Sc2TiO5 (space group Pnma)
functional: DD-r2SCANH
calculated energy gap: 4.4 eV

Cs2CdSnTe4 (space group I-42m)
functional: HSE06
calculated energy gap: 1.6 eV

Ba2CuF6 (space group Cmce)
functional: r2SCAN+U
calculated energy gap: 3.0 eV

gamma-Mg2GeO4
functional: HSE06
calculated energy gap: 5.2 eV
experiment: Mg2GeO4 (spinel, Fd-3m): optical gap = 5.1 eV (film, spectroscopic ellipsometry)